{"compound": "Sc3InAl2N6", "space_group": "Cm", "method": "LDA", "calculated VBM–CBM gap [eV]": 1.1}
{"compound": "AuCd", "space_group": "No. 194", "method": "PBEsol", "minimum optical phonon frequency ω_min at the Γ point (imaginary modes negative) [cm^-1]": 83.14}
{"compound": "MgCdHfGeO6", "space_group": "No. 146", "method": "revPBE", "remark": "doubtful: it includes the strain energy of another functional's geometry", "ΔE_f [eV per atom]": -2.1}
{"compound": "Fe6ZnO8", "space_group": "No. 225", "method": "PBE+U", "a-axis lattice constant [Å]": 9.432}